Calculated properties

Q: What does r2SCAN+D3(BJ) give for In₆Te₂Se₃S [Cm, no. 8]?
A: The hole effective mass m_h* harmonically averaged over directions is 0.255 m_0.

Q: What does PBE+U give for CuPb₂O₂Br [R3̄m, no. 166] (remark: doubtful)?
A: The hole effective mass m_h* harmonically averaged over directions is 1.054 m_0.

Task: estimate the PBE+D3(BJ) result for B3 aluminum phosphide (+1.6% (001) biaxial strain, out-of-plane dimension fixed).
Answer: hole effective mass m_h* harmonically averaged over directions 0.409 m_0, E_strain 6.297 meV atom⁻¹ and average in-plane stress (tensile positive) 2.988 GPa

Task: estimate the GFN1-xTB (tight binding) result for ordered Sn₀.₂Si₀.₈C [P3m1, no. 156].
Answer: hole effective mass m_h* harmonically averaged over directions 1.204 m_0

Task: estimate the rev-vdW-DF2 result for ordered In₀.₅Al₀.₅Se₀.₅Te₀.₅ [P3m1, no. 156] ((0001) biaxial strain, ε = +1.6%).
Answer: hole effective mass m_h* harmonically averaged over directions 0.236 m_0, E_strain 3.505 meV atom⁻¹ and average in-plane stress (tensile positive) 1.138 GPa

Task: estimate the rev-vdW-DF2 result for ZnSnS2 [P-6m2] (remark: doubtful).
Answer: hole effective mass m_h* harmonically averaged over directions 0.511 m_0

Task: estimate the r2SCAN result for ordered Ga₀.₅Al₀.₅P [P3m1, no. 156] (under uniaxial strain of -0.5% in the [0001] direction).
Answer: hole effective mass m_h* harmonically averaged over directions 0.350 m_0, E_strain 0.284 meV atom⁻¹ and longitudinal stress in uniaxial tension (+) or compression (−) -0.898 GPa

Q: What does WC give for SnGeS2 [R3m]?
A: The hole effective mass m_h* harmonically averaged over directions is 0.179 m_0.

Task: estimate the PBEsol result for AlInO₃ [R3̄c, no. 167].
Answer: hole effective mass m_h* harmonically averaged over directions 1.959 m_0, G_VRH 76.41 GPa, VRH-averaged elastic modulus E 202.9 GPa, elastic constant C13 95.46 GPa and elastic constant C33 304.4 GPa

Task: estimate the PBEsol result for Nb₂TaK₃O₉ [Amm2, no. 38] (remark: doubtful).
Answer: hole effective mass m_h* harmonically averaged over directions 1.474 m_0

Task: estimate the AM05 result for ScAl2N3 [P63mc].
Answer: hole effective mass m_h* harmonically averaged over directions 2.019 m_0

Task: estimate the vdW-DF-C09 result for Al₂GaB₃N₆ [Cm, no. 8] (under uniaxial strain of -0.75% in the [010] direction) (remark: doubtful).
Answer: hole effective mass m_h* harmonically averaged over directions 0.785 m_0

Q: What does PBEsol give for wolframite nickel tungstate (remark: doubtful)?
A: The hole effective mass m_h* harmonically averaged over directions is 1.596 m_0.

Q: What does r2SCAN give for YLaBr₃Cl₃ [P6̄, no. 174] ((0001) biaxial strain, ε = +2.25%) (remark: doubtful)?
A: The hole effective mass m_h* harmonically averaged over directions is 1.104 m_0.

Q: What does PBEsol give for CaAg2GeO4 [I-42m] (+2.4% uniaxial strain along [100], other dimensions held) (remark: doubtful)?
A: The hole effective mass m_h* harmonically averaged over directions is 2.318 m_0.

Task: estimate the PBEsol result for AgK₅Se₃ [P6̄2m, no. 189] (remark: doubtful).
Answer: hole effective mass m_h* harmonically averaged over directions 4.013 m_0